Simulation summary

When HfZr2CrN4 in C2 (on the lattice of HfZr2TiN4) is calculated with DFT-PBEsol, the magnetic moment per atom is 0.30 Bohr magnetons per atom.
We ran DFT-r2SCAN on Mn2Pd3Ge in P-3m1 (at 6 GPa) and found that its magnetic moment per atom is 1.48 Bohr magnetons per atom.
We ran DFT (LDA) on Co5Pd in P4/mmm (+3% biaxial strain in the (110) plane) and found that its magnetic moment per atom is 1.41 Bohr magnetons per atom.
When UNiSb2 in P4/nmm is calculated with AM05 (remark: not the ground state), the magnetic moment per atom is 0.40 Bohr magnetons per atom.